Computed values

According to r²SCAN, Pt2Ni3Cu [P4/mmm] (remark: doubtful) has a volume of 12.4 A^3/atom.

At the PET-OMat-S (machine-learned potential) level, Al$_4$PAs$_3$ [P3m1, trigonal] shows a volume of 22.8 A^3/atom.